First-principles data

| Compound | Symmetry | System | Method | Result |
|---|---|---|---|---|
| ordered PaSe0.8S0.2 | R-3m | NM calculation | r²SCAN | compression modulus 120 GPa |
| Na2Li2Mn2P2S | I4mm | - | r²SCAN | volume per atom 17.5 A^3/atom |